DFT results

Q: What does transition-state theory on optB88-vdW//r²SCAN+rVV10 give for bis(tert-butylimido)bis(dimethylamido)molybdenum adsorbed on a full inhibitor layer of trimethoxy(propyl)silane (bound by Si(nPr)(OMe)3 + H* → SiC5H13O2* + CH4O; 2.8 per nm²) on amorphous SiO2 with 4.1 OH per nm² (1.45 nm² cell) (remark: not checked against measurements; one patch of a glass that a learned potential made; the slab has a lower form; with estimated vibrations)?
A: The Arrhenius activation energy of molecular desorption (250 °C) is 1.01 eV, the log10 of the rate constant of molecular desorption in s⁻¹ (150 °C) is 7.7, the log10 of the rate constant of molecular desorption in s⁻¹ (250 °C) is 10.0 and the log10 of the rate constant of molecular desorption in s⁻¹ (350 °C) is 11.6.